Simulation summary

| Compound | Space group | Theory | Remark | Energy of mixing from SrLaNiO4 and BaLaNiO4 in the Cmcm structure [meV/atom] |
|---|---|---|---|---|
| Ni2La2SrBaO8 | Amm2 | r²SCAN | doubtful: the cell and its end members may not have kept one structure | 3.926 |